DFT results

According to SCAN+rVV10, Ga2STe2 (Imm2) has a volume of 28 Å³ per atom.

According to DFT-r2SCAN, Li2ThBr2I4 (C2/m) has a volume of 42 Å³ per atom.